1. CuPaS$_{4}$Sr (No. 11): r2SCAN ΔE$_{f}$ -1.7 eV per atom
2. La$_{11}$O$_{36}$V$_{12}$ (No. 1): r2SCAN+U relative change in magnetic moment per unit volumetric strain, (dM/M)/(dV/V) 0.29, K 175 GPa
3. CuGePt$_{2}$ (No. 63): r2SCAN electronic DOS at the Fermi energy 0.30 per eV per atom
4. HoRh3C (Pm-3m): r2SCAN unscreened intraband plasma energy 1.99 eV, lowest plasmon frequency 7.81 eV, solar energy absorption of an opaque layer 48 %, visible light transmission (VLT) through a 10 nm film 16 %, average interband ε₂ between 800 and 2500 nm 24
5. Sc3Pd2Pt (P4/mmm): r2SCAN V/N 18 A^3/atom
6. Br$_{3}$F$_{3}$N$_{3}$P$_{3}$ (No. 36): r2SCAN + SOC spin-splitting energy ΔE (VB) 50 meV, VB spin-splitting coefficient α 0.18 eV Å, spin-splitting energy ΔE (CB) 0.00 meV
7. HfPdZr (No. 129): r2SCAN hyperbolic bandwidth 0.00 eV, average interband ε₂ between 800 and 2500 nm 32
8. Li$_{2}$O$_{6}$PuSc (No. 146): r2SCAN magnitude of m$_{s}$(Pu) with SOC 1.08 μB